HSE06 ΔSCF on r²SCAN+rVV10 geometries gives an F atom (bonded to C, and to Hf of the surface) of intact adsorbed CHF3 on fluorinated monoclinic HfO$_{2}$($\bar{1}$11) with a surface F density of 18.3 × 10¹⁴ cm⁻² (adsorbed at an areal density of 0.76/nm²) (remark: its lab check passed, but had no case like this; the surface is metastable, as it has a lower form) a F 1s binding energy (referenced to the vacuum level of the adsorbate-free surface, calibrated to one measured line) of 694.21 eV.